{"formula": "Hf₄TeSe₃H₄I₄", "sg": "R3m", "xc": "SCAN+rVV10", "remark": "doubtful: it includes the strain energy of another functional's geometry", "energy of mixing from HfTeHI and HfSeHI in the R3m structure [meV/atom]": 3.146}
{"formula": "Hf₄Te₃SeH₄I₄", "sg": "R3m", "xc": "HSE06+D3", "energy of mixing from HfTeHI and HfSeHI in the R3m structure [meV/atom]": 1.507}
{"formula": "Hf₂TeSeH₂I₂", "sg": "Pm", "xc": "HSE06+D3", "energy of mixing from HfTeHI and HfSeHI in the R3m structure [meV/atom]": 2.223}